Relaxed structures from a DFT study of a regular Al-O bond near the interface of Al2O3 on Ge(001)

They can include metastable forms and reference structures, such as a clean host or a free molecule. Learned potentials proposed many of the starting structures, and made any amorphous part.

A reaction's end (Al52FGe96H5O90), relaxed in r2SCAN:
244
Lattice="11.3521 0 0 0 11.3521 0 0.9681 0.4424 29.8057" pbc="T T T"
O 8.518 8.752 0.09
Ge 5.013 10.579 0.415
Ge 2.064 1.96 0.526
Ge 4.398 4.232 0.484
Ge 7.478 1.423 0.685
Ge 10.591 4.886 0.724
Ge 1.075 6.542 0.816
Ge 7.457 7.449 0.837
Ge 9.878 9.712 0.877
Ge 3.356 0.325 1.896
Ge 5.978 2.94 1.914
Ge 0.294 3.041 1.909
Ge 3.077 5.742 1.956
Ge 5.822 8.806 1.97
Ge 8.849 5.86 2.1
Ge 0.241 8.477 2.071
Ge 8.771 0.069 2.188
Ge 1.753 10.131 3.215
Ge 4.46 7.264 3.327
Ge 10.279 1.565 3.381
Ge 7.336 4.417 3.365
Ge 4.638 1.604 3.499
Ge 1.754 4.312 3.461
Ge 7.328 10.009 3.535
Ge 10.187 7.238 3.619
Ge 0.358 0.146 4.768
Ge 8.796 2.985 4.777
Ge 5.928 5.864 4.77
Ge 3.078 8.692 4.758
Ge 5.981 0.139 4.907
Ge 3.158 2.953 4.899
Ge 0.312 5.755 4.867
Ge 8.768 8.657 4.964
Ge 4.551 4.441 6.247
Ge 10.209 4.371 6.248
Ge 1.693 7.255 6.234
Ge 4.514 10.061 6.236
Ge 10.247 10.118 6.243
Ge 1.727 1.53 6.276
Ge 7.413 1.576 6.269
Ge 7.339 7.209 6.288
Ge 8.835 0.166 7.684
Ge 0.273 2.962 7.658
Ge 5.969 3.007 7.657
Ge 3.122 5.844 7.66
Ge 8.795 5.795 7.663
Ge 0.268 8.659 7.66
Ge 5.935 8.66 7.665
Ge 3.133 11.465 7.681
Ge 4.55 1.563 9.078
Ge 10.232 1.577 9.112
Ge 1.686 4.406 9.074
Ge 7.397 4.392 9.087
Ge 10.191 7.235 9.091
Ge 4.535 7.25 9.08
Ge 1.694 10.068 9.071
Ge 7.378 10.079 9.074
Ge 5.996 0.173 10.505
Ge 3.075 2.943 10.489
Ge 8.795 2.979 10.515
Ge 5.976 5.833 10.457
Ge 11.619 5.82 10.515
Ge 3.105 8.656 10.468
Ge 8.777 8.658 10.519
Ge 11.665 11.506 10.484
Ge 4.546 4.388 11.8
Ge 4.503 10.103 11.848
Ge 10.222 4.361 11.944
Ge 7.345 7.218 11.943
Ge 1.696 7.276 11.909
Ge 10.227 10.127 11.87
Ge 1.675 1.532 11.995
Ge 7.426 1.564 11.973
Ge 3.138 5.78 13.206
Ge 5.908 3.007 13.27
Ge 8.793 5.777 13.336
Ge 5.872 8.699 13.269
Ge 11.667 8.787 13.298
Ge 8.948 0.199 13.388
Ge 11.536 2.882 13.44
Ge 3.124 11.435 13.386
Ge 1.771 4.341 14.627
Ge 10.233 7.337 14.596
Ge 7.329 10.159 14.573
Ge 4.616 1.499 14.729
Ge 4.374 7.293 14.658
Ge 7.339 4.328 14.752
Ge 1.617 10.184 14.926
Ge 10.08 1.683 15.139
Ge 11.74 5.915 15.828
Ge 6.027 6.046 15.893
Ge 8.634 8.662 15.901
Ge 6.422 0.521 15.996
Ge 3.066 2.815 16.092
O 7.584 7.092 16.145
Ge 2.741 8.382 16.172
Ge 7.857 2.536 16.397
Ge 11.875 0.481 16.55
O 1.469 7.076 16.832
H 10.983 5.244 16.988
H 7.986 6.543 16.954
O 1.726 1.937 17.074
O 6.312 3.162 17.381
O 9.142 9.31 17.407
H 5.918 11.434 17.361
O 3.648 9.022 17.479
O 3.527 3.571 17.638
O 5.545 5.926 17.615
O 8.655 2.359 18.061
F 7.948 5.923 18.124
O 6.559 8.854 18.106
O 11.687 11.011 18.056
Al 5.185 4.271 18.369
Al 1.808 3.178 18.573
Al 0.968 6.789 18.609
Al 4.884 9.022 18.671
O 1.659 5.119 18.83
Al 6.684 7.112 18.797
Al 7.006 2.461 19
O 11.376 3.098 18.97
Al 8.331 9.325 19.007
O 1.298 8.358 19.181
O 5.722 1.339 19.258
O 10.742 6.264 19.388
Al 11.705 9.801 19.369
Al 9.841 2.247 19.536
O 6.576 4.021 19.708
O 5.117 7.597 19.676
O 8.089 7.708 19.744
O 4.332 4.781 19.835
O 10.086 9.2 19.855
O 4.512 10.314 19.868
Al 11.172 4.614 20.049
O 7.669 10.681 19.966
O 2.457 3.023 20.226
Al 5.994 11.317 20.198
O 8.079 1.914 20.355
Al 2.682 4.94 20.357
Al 9.801 7.488 20.435
O 10.244 0.711 20.544
O 9.763 3.742 20.706
O 1.373 10.715 20.67
Al 3.123 10.453 21.032
Al 5.602 4.413 21.138
O 2.974 6.564 21.151
O 1.036 4.992 21.305
Al 8.511 11.658 21.328
Al 4.555 7.481 21.356
Al 11.607 0.429 21.639
Al 8.417 3.11 21.639
O 5.678 6.088 21.741
O 11.203 7.441 21.779
Al 2.723 2.371 21.857
O 8.838 6.886 21.927
O 3.479 0.636 21.964
Al 1.409 6.625 21.971
O 3.525 8.999 22.004
O 6.282 11.512 21.972
O 4.564 3.27 22.056
O 6.243 8.468 22.16
O 0.969 1.87 22.326
Al 7.114 6.945 22.304
O 7.258 4.182 22.362
O 8.811 1.642 22.58
O 8.495 10.313 22.655
Al 4.92 0.597 23.04
Al 10.096 7.087 23.122
Al 6.764 9.844 23.122
O 11.265 10.87 23.149
O 2.573 3.235 23.485
O 1.71 6.695 23.638
Al 4.291 3.444 23.806
Al 3.856 9.076 23.761
O 5.121 10.379 23.862
O 7.365 6.415 23.993
Al 9.749 10.235 23.961
Al 0.901 2.675 24.052
Al 7.103 4.564 24.118
O 10.003 8.452 24.216
O 4.828 1.813 24.306
Al 8.863 1.815 24.292
O 10.399 5.769 24.293
O 10.288 2.882 24.439
O 4.429 7.591 24.371
O 5.293 4.752 24.532
O 7.371 2.736 24.597
O 2.59 10.008 24.644
Al 1.044 10.896 24.554
Al 12.145 5.892 24.777
O 7.145 9.11 24.851
O 9.025 11.546 25.001
O 1.318 1.214 25.056
O 0.895 4.203 25.201
Al 9.927 4.378 25.421
Al 4.906 6.336 25.427
Al 7.649 7.455 25.392
O 11.238 10.054 25.605
O 8.151 4.69 25.7
Al 10.73 8.247 25.969
Al 5.173 1.456 26.051
O 12.024 6.959 26.184
O 6.58 11.721 26.191
Al 6.425 9.963 26.287
Al 7.299 3.219 26.353
O 9.05 7.624 26.435
Al 3.245 10.127 26.371
O 3.727 0.557 26.454
O 6.334 6.884 26.482
O 2.776 3.067 26.665
O 3.777 5.862 26.712
Al 8.397 11.662 26.747
Al 2.13 1.415 26.758
O 5.643 2.968 26.83
O 8.508 2.13 26.946
Al 0.929 3.81 26.977
O 2.767 8.488 26.974
O 4.882 9.587 26.971
O 10.464 4.031 27.068
O 1.708 10.953 27.244
Al 2.161 6.81 27.285
O 7.915 9.95 27.343
Al 11.276 10.562 27.445
O 11.948 2.138 27.504
Al 3.495 4.32 27.603
O 9.989 11.727 27.587
O 10.717 8.9 27.68
Al 10.149 2.255 27.782
O 1.801 5.058 27.881
Al 8.985 8.657 27.963
Al 6.396 6.818 28.286
Al 3.89 8.604 28.445
O 6.238 5.178 28.873
O 8.004 7.446 28.914
H 5.536 10.546 28.865
O 2.627 1.346 29.003
O 2.564 7.309 28.983
Al 2.144 11.028 29.011
O 5.258 7.786 29.09
H 10.975 5.062 29.155
O 11.776 10.794 29.317
O 9.627 2.589 29.449
O 3.97 3.758 29.371
O 3.301 9.903 29.476
O 7.318 0.75 29.665

A reaction's end (Al52FGe96H5O90), relaxed in r2SCAN:
244
Lattice="11.3521 0 0 0 11.3521 0 0.9681 0.4424 29.8057" pbc="T T T"
O 8.521 8.749 0.081
Ge 5.02 10.573 0.42
Ge 2.061 1.957 0.522
Ge 4.397 4.231 0.482
Ge 7.479 1.425 0.685
Ge 10.596 4.881 0.732
Ge 1.077 6.542 0.813
Ge 7.462 7.445 0.83
Ge 9.878 9.709 0.876
Ge 3.358 0.321 1.891
Ge 5.978 2.938 1.916
Ge 0.3 3.038 1.918
Ge 3.081 5.743 1.955
Ge 5.833 8.802 1.976
Ge 8.852 5.857 2.103
Ge 0.242 8.475 2.073
Ge 8.777 0.069 2.187
Ge 1.759 10.126 3.219
Ge 4.471 7.259 3.333
Ge 10.287 1.559 3.387
Ge 7.343 4.413 3.369
Ge 4.64 1.598 3.5
Ge 1.765 4.309 3.464
Ge 7.339 10.006 3.538
Ge 10.192 7.234 3.624
Ge 0.368 0.141 4.777
Ge 8.806 2.98 4.782
Ge 5.939 5.859 4.78
Ge 3.088 8.688 4.763
Ge 5.988 0.135 4.909
Ge 3.167 2.95 4.905
Ge 0.322 5.75 4.871
Ge 8.775 8.653 4.973
Ge 1.705 7.248 6.239
Ge 4.525 10.057 6.243
Ge 1.739 1.525 6.287
Ge 7.423 1.569 6.274
Ge 4.566 4.432 6.256
Ge 10.223 4.364 6.254
Ge 7.348 7.206 6.304
Ge 10.259 10.112 6.252
Ge 8.847 0.161 7.692
Ge 0.286 2.956 7.672
Ge 5.984 2.996 7.668
Ge 3.138 5.839 7.665
Ge 8.814 5.789 7.672
Ge 0.282 8.651 7.668
Ge 5.941 8.66 7.682
Ge 3.148 11.46 7.693
Ge 4.57 1.551 9.096
Ge 10.246 1.565 9.126
Ge 1.711 4.4 9.082
Ge 7.419 4.381 9.093
Ge 4.54 7.245 9.098
Ge 10.213 7.225 9.105
Ge 1.71 10.056 9.079
Ge 7.392 10.078 9.09
Ge 6.015 0.167 10.537
Ge 3.101 2.94 10.501
Ge 8.812 2.97 10.531
Ge 6.001 5.829 10.454
Ge 11.653 5.815 10.53
Ge 3.103 8.646 10.497
Ge 8.791 8.649 10.526
Ge 11.682 11.489 10.494
Ge 4.575 4.396 11.803
Ge 10.26 4.349 11.946
Ge 4.519 10.08 11.868
Ge 10.236 10.115 11.882
Ge 1.696 1.521 11.993
Ge 7.441 1.573 12.009
Ge 7.359 7.213 11.951
Ge 1.696 7.274 11.965
Ge 3.188 5.784 13.226
Ge 5.941 3.053 13.306
Ge 8.835 5.777 13.324
Ge 5.88 8.669 13.298
Ge 11.564 2.862 13.448
Ge 11.619 8.761 13.358
Ge 3.148 11.436 13.385
Ge 8.965 11.532 13.401
Ge 1.832 4.308 14.606
Ge 7.37 10.108 14.577
Ge 4.659 1.494 14.719
Ge 4.481 7.198 14.738
Ge 10.19 7.296 14.701
Ge 7.463 4.326 14.779
Ge 1.649 10.156 14.909
Ge 10.129 1.64 15.151
Ge 11.808 5.878 15.798
Ge 6.464 0.5 15.968
Ge 6.262 6.057 15.983
Ge 8.549 8.597 16.019
Ge 3.116 2.791 16.097
Ge 2.799 8.367 16.138
Ge 7.926 2.487 16.387
Ge 0.569 0.433 16.559
O 7.369 7.334 16.646
O 1.524 7.061 16.81
H 11.16 5.151 16.98
O 1.772 1.906 17.08
O 6.371 3.127 17.38
O 9.091 9.508 17.381
H 5.955 11.501 17.353
O 3.58 9.124 17.472
O 3.574 3.552 17.645
F 8.896 5.189 17.693
O 5.771 5.849 17.711
O 8.685 2.246 18.061
O 11.72 10.985 18.077
O 6.475 9.182 18.236
H 9.504 5.644 18.283
Al 5.252 4.226 18.395
Al 0.98 6.741 18.55
Al 6.594 7.354 18.526
Al 1.84 3.128 18.564
Al 4.776 9.18 18.698
O 1.657 5.081 18.819
Al 7.036 2.392 18.984
O 11.406 3.036 18.977
Al 8.326 9.381 18.985
O 5.761 1.262 19.225
O 1.221 8.291 19.2
O 10.68 6.173 19.281
O 8.138 7.574 19.376
Al 11.683 9.773 19.38
Al 9.85 2.201 19.526
O 5.051 7.671 19.569
O 6.592 3.936 19.734
O 4.356 4.775 19.822
O 10.046 9.171 19.837
O 4.439 10.388 19.939
Al 11.206 4.545 20.036
O 7.7 10.655 20.064
O 2.48 3.008 20.225
Al 6.012 11.281 20.227
Al 2.702 4.922 20.332
Al 9.763 7.453 20.339
O 8.093 1.881 20.36
O 10.253 0.686 20.553
O 9.762 3.727 20.676
O 1.345 10.685 20.696
Al 5.612 4.418 21.134
O 2.95 6.569 21.085
Al 3.082 10.47 21.098
O 1.046 4.971 21.282
Al 4.521 7.493 21.262
Al 8.539 11.66 21.358
Al 8.401 3.114 21.61
Al 11.607 0.435 21.653
O 5.641 6.116 21.701
O 11.143 7.361 21.692
O 8.756 6.979 21.819
Al 2.715 2.385 21.873
Al 1.386 6.622 21.915
O 3.432 0.646 22.026
O 3.496 8.981 22.008
O 6.248 11.512 22.005
O 4.556 3.292 22.063
O 6.228 8.506 22.113
O 0.954 1.893 22.321
O 7.257 4.207 22.345
Al 7.055 6.971 22.291
O 8.815 1.666 22.581
O 8.49 10.331 22.685
Al 4.891 0.59 23.074
Al 10.028 7.093 23.053
Al 6.748 9.864 23.115
O 11.259 10.883 23.157
O 2.565 3.248 23.496
O 1.681 6.728 23.581
Al 4.287 3.454 23.814
Al 3.837 9.053 23.764
O 5.095 10.365 23.878
O 7.384 6.432 23.958
Al 9.748 10.241 23.98
Al 0.887 2.687 24.052
Al 7.105 4.574 24.105
O 10.371 5.774 24.227
O 10.002 8.445 24.175
O 4.818 1.824 24.32
Al 8.857 1.826 24.294
O 10.287 2.886 24.439
O 4.424 7.583 24.386
O 5.298 4.763 24.527
O 7.365 2.752 24.585
O 2.573 10.005 24.642
Al 1.036 10.905 24.561
Al 12.12 5.919 24.722
O 7.131 9.111 24.841
O 9.016 11.56 25.007
O 1.31 1.225 25.053
O 0.87 4.236 25.182
Al 9.926 4.395 25.399
Al 4.899 6.332 25.44
Al 7.639 7.46 25.377
O 11.204 10.06 25.587
O 8.148 4.707 25.681
Al 10.717 8.248 25.943
Al 5.164 1.465 26.063
O 12.013 6.967 26.145
O 6.569 11.725 26.191
Al 7.295 3.236 26.342
Al 6.414 9.966 26.278
O 9.044 7.631 26.412
Al 3.236 10.133 26.366
O 3.715 0.566 26.46
O 6.337 6.876 26.474
O 2.761 3.084 26.655
O 3.768 5.867 26.719
Al 8.385 11.671 26.747
Al 2.116 1.43 26.759
O 5.643 2.977 26.829
O 8.5 2.141 26.934
Al 0.909 3.831 26.96
O 2.751 8.495 26.966
O 4.871 9.588 26.962
O 10.447 4.049 27.053
O 1.687 10.961 27.229
Al 2.142 6.82 27.273
O 7.909 9.951 27.332
Al 11.258 10.564 27.443
O 11.932 2.158 27.49
Al 3.468 4.333 27.611
O 9.977 11.735 27.588
O 10.711 8.896 27.662
Al 10.136 2.269 27.773
O 1.777 5.074 27.871
Al 8.98 8.657 27.951
Al 6.395 6.816 28.282
Al 3.882 8.605 28.434
O 6.242 5.178 28.874
O 8.003 7.447 28.903
H 5.545 10.53 28.872
O 2.608 1.353 28.992
O 2.552 7.314 28.975
Al 2.133 11.032 28.998
O 5.25 7.783 29.074
H 10.978 5.052 29.166
O 11.768 10.788 29.308
O 9.617 2.597 29.441
O 3.958 3.765 29.367
O 3.296 9.911 29.456
O 7.322 0.746 29.664

A reaction's end (Al52FGe96H5O90), relaxed in r2SCAN:
244
Lattice="11.3521 0 0 0 11.3521 0 0.9681 0.4424 29.8057" pbc="T T T"
O 8.505 8.786 0.068
Ge 4.426 4.236 0.433
Ge 5.029 10.58 0.395
Ge 2.101 1.969 0.472
Ge 7.5 1.411 0.7
Ge 10.596 4.879 0.688
Ge 1.077 6.53 0.796
Ge 7.455 7.46 0.814
Ge 9.887 9.72 0.866
Ge 3.36 0.324 1.864
Ge 5.989 2.943 1.887
Ge 0.299 3.023 1.854
Ge 3.085 5.723 1.922
Ge 5.818 8.802 1.954
Ge 8.849 5.854 2.06
Ge 0.238 8.461 2.055
Ge 8.772 0.047 2.201
Ge 1.753 10.121 3.189
Ge 7.341 4.416 3.34
Ge 4.457 7.25 3.297
Ge 10.29 1.556 3.352
Ge 1.751 4.287 3.421
Ge 4.638 1.6 3.471
Ge 7.321 9.983 3.53
Ge 10.179 7.22 3.598
Ge 0.355 0.13 4.743
Ge 8.798 2.97 4.744
Ge 5.919 5.852 4.743
Ge 3.071 8.672 4.728
Ge 0.306 5.728 4.837
Ge 5.971 0.125 4.884
Ge 3.146 2.934 4.873
Ge 8.754 8.626 4.955
Ge 7.409 1.561 6.237
Ge 10.203 4.344 6.227
Ge 4.537 4.428 6.213
Ge 1.684 7.233 6.202
Ge 4.501 10.039 6.21
Ge 10.236 10.1 6.214
Ge 1.717 1.506 6.258
Ge 7.318 7.182 6.28
Ge 0.256 2.927 7.648
Ge 5.954 2.991 7.614
Ge 3.102 5.819 7.636
Ge 8.772 5.752 7.64
Ge 0.252 8.631 7.624
Ge 8.82 0.142 7.658
Ge 5.907 8.636 7.654
Ge 3.116 11.433 7.658
Ge 4.538 1.546 9.027
Ge 10.173 7.198 9.044
Ge 1.669 10.034 9.045
Ge 10.209 1.54 9.108
Ge 1.674 4.373 9.057
Ge 7.371 4.352 9.073
Ge 4.502 7.22 9.072
Ge 7.361 10.059 9.051
Ge 5.949 5.796 10.44
Ge 5.976 0.175 10.462
Ge 3.073 2.904 10.461
Ge 8.748 2.924 10.513
Ge 11.577 5.775 10.481
Ge 3.052 8.62 10.46
Ge 8.756 8.606 10.471
Ge 11.641 11.456 10.477
Ge 4.545 4.327 11.793
Ge 4.465 10.114 11.768
Ge 10.191 10.053 11.845
Ge 10.159 4.337 11.919
Ge 1.619 7.228 11.896
Ge 7.327 7.191 11.913
Ge 1.665 1.497 11.966
Ge 7.376 1.526 12.004
Ge 3.096 5.722 13.132
Ge 5.869 8.742 13.155
Ge 5.892 2.987 13.347
Ge 11.56 8.695 13.325
Ge 11.503 2.855 13.376
Ge 8.713 5.709 13.35
Ge 3.137 11.422 13.361
Ge 8.85 11.399 13.365
Ge 4.436 7.257 14.44
Ge 1.713 4.314 14.578
Ge 10.109 7.246 14.679
Ge 7.187 10.141 14.655
Ge 4.671 1.387 14.789
Ge 1.655 10.056 14.835
Ge 7.388 4.24 14.88
Ge 10.16 1.44 14.994
Ge 11.708 5.86 15.849
Ge 5.969 6.005 15.783
Ge 2.907 2.658 15.957
Ge 2.82 8.248 16.029
Ge 8.457 8.56 15.994
Ge 8.163 2.245 16.218
Ge 6.335 0.393 16.358
Ge 0.555 0.278 16.45
O 7.245 7.193 16.638
O 1.47 7.042 16.806
O 1.596 1.771 16.965
H 11.026 5.141 17.023
O 4.726 5.702 16.957
O 3.756 8.945 17.291
O 9.05 9.474 17.34
O 3.269 3.368 17.576
H 7.226 6.937 17.614
O 6.086 3.333 17.704
O 8.672 2.513 17.953
Al 4.738 4.338 18.017
O 11.771 10.883 18.01
Al 1.745 3.04 18.55
Al 1.115 6.795 18.602
H 5.058 1.275 18.784
Al 4.447 9.058 18.842
O 11.369 3.081 18.93
O 1.673 5.088 18.854
F 6.64 6.4 18.948
O 6.227 9.388 18.89
Al 7.051 2.612 18.968
Al 8.871 9.523 19.072
O 1.636 8.331 19.193
O 5.894 1.189 19.251
O 10.856 6.337 19.372
Al 0.676 9.778 19.358
Al 9.836 2.28 19.52
O 4.305 4.725 19.664
O 8.371 7.954 19.675
O 4.211 10.537 19.796
Al 6.592 7.894 19.887
O 10.451 9.202 19.863
O 8 10.756 19.941
Al 6.166 10.898 19.936
Al 11.163 4.629 19.985
O 4.747 7.771 19.968
O 8.18 1.872 20.18
O 2.457 2.927 20.214
O 6.839 3.802 20.309
Al 2.645 4.812 20.354
Al 9.963 7.518 20.472
O 10.314 0.812 20.611
O 9.701 3.824 20.569
O 1.416 10.756 20.714
Al 5.416 4.465 20.989
Al 3.118 10.511 21.143
Al 8.565 0.444 21.302
O 0.982 4.865 21.31
O 2.964 6.325 21.302
Al 8.205 3.326 21.428
Al 4.373 7.367 21.632
Al 11.639 0.444 21.671
O 5.643 6.033 21.752
O 11.293 7.408 21.841
O 6.596 8.295 21.846
O 6.26 11.269 21.758
Al 2.709 2.36 21.914
O 8.942 6.861 21.885
O 4.489 3.356 22.005
O 3.489 0.666 22.063
Al 1.387 6.435 22.062
O 3.489 9.011 22.072
Al 7.269 6.499 22.344
O 0.987 1.879 22.381
O 8.526 1.836 22.494
O 7.681 4.578 22.59
O 8.573 10.406 22.625
Al 5.035 0.535 22.944
Al 6.88 9.743 22.935
Al 10.123 7.088 23.155
O 11.307 10.881 23.17
O 2.605 3.223 23.546
O 1.757 6.593 23.705
Al 4.338 3.452 23.78
Al 3.883 9.117 23.794
O 5.225 10.313 23.769
Al 9.772 10.28 23.973
Al 0.912 2.677 24.097
O 7.364 6.483 24.098
O 4.503 7.523 24.065
O 4.946 1.802 24.192
Al 8.82 1.896 24.191
O 10.024 8.48 24.216
Al 7.202 4.61 24.274
O 10.282 2.885 24.432
O 10.404 5.794 24.357
O 5.348 4.759 24.503
Al 1.074 10.913 24.578
O 7.377 2.8 24.697
O 2.63 10.027 24.668
O 7.218 9.16 24.759
Al 12.139 5.884 24.855
O 9.048 11.646 24.957
O 1.322 1.221 25.099
O 0.869 4.19 25.24
Al 4.961 6.375 25.318
Al 7.69 7.556 25.413
Al 9.961 4.359 25.466
O 11.255 10.075 25.611
O 8.193 4.718 25.84
Al 5.196 1.498 25.975
Al 10.756 8.275 25.99
O 6.615 0.444 26.145
O 12.05 6.987 26.225
Al 6.479 10.039 26.184
O 3.765 0.587 26.401
O 6.324 6.98 26.443
Al 3.297 10.156 26.386
Al 7.3 3.254 26.463
O 9.082 7.673 26.454
O 2.801 3.065 26.619
O 3.829 5.872 26.6
Al 8.432 11.735 26.719
Al 2.172 1.421 26.788
O 5.573 3.042 26.806
O 2.859 8.472 26.932
O 4.949 9.617 26.855
Al 0.996 3.802 27.017
O 8.476 2.166 27.1
O 10.513 4.015 27.113
O 1.754 10.943 27.245
Al 2.228 6.794 27.267
O 7.955 10.006 27.27
Al 11.308 10.595 27.446
O 10.032 0.417 27.546
Al 3.656 4.284 27.491
O 12.003 2.143 27.567
O 10.744 8.942 27.695
Al 10.188 2.272 27.833
O 1.917 5.056 27.854
Al 9.003 8.722 27.97
Al 6.404 6.855 28.243
Al 3.888 8.589 28.455
O 6.231 5.196 28.791
H 5.582 10.54 28.836
O 2.712 1.337 28.94
O 7.999 7.492 28.881
O 2.554 7.341 28.963
Al 2.167 11.039 29.016
H 11.005 5.081 29.104
O 5.266 7.794 29.078
O 4.033 3.737 29.318
O 11.797 10.837 29.32
O 3.334 9.915 29.449
O 9.708 2.565 29.519
O 7.343 0.748 29.657
